Simulation summary

1. Pb2Cd2S3Te (Pm): PBEsol+U+SOC calculated energy gap 0.77 eV
2. Mg4Hg2Te3S3 (P1): DSH+SOC calculated energy gap 2.22 eV
3. β-BaZrP$_{2}$O$_{8}$: MS-PBEl calculated energy gap 4.38 eV
4. tetragonal K2 Ni1 O2 Sr2 Te2 (I4/mmm, no. 139): hybrid DFT (HSE06) (remark: not the ground state) calculated energy gap 1.54 eV
5. trigonal Cs1 F6 Rb1 Se1 (P3m1, no. 156): hybrid DFT (HSE06) calculated energy gap 5.77 eV
6. monoclinic Ba2 Br2 O2 Zn1 (C2/m, no. 12): hybrid DFT (HSE06) calculated energy gap 5.19 eV
7. tetragonal K2 Se4 Tl1 V1 (I$\bar{4}$2m, no. 121), at 0.5 GPa: hybrid DFT (HSE06) calculated energy gap 2.18 eV
8. trigonal Al2 B6 N5 P3 (P3m1, no. 156): PBE0 calculated energy gap 1.74 eV
9. NbFe2In (Fm-3m), +2% biaxial strain in the (110) plane: hybrid DFT (HSE06) calculated energy gap 1.17 eV
10. GaS (P63/mmc), started as NiAs type: HSE06+D3(BJ) calculated energy gap 0.00 eV; vs experimental value: GaS (hexagonal, P63/mmc): band gap = 2.59 eV (indirect)
11. SrZn2O3 (Immm): DFT (LDA) calculated energy gap 1.40 eV
12. L12 PtFe$_{3}$ (Pm$\bar{3}$m, no. 221): hybrid DFT (HSE06) calculated energy gap 0.00 eV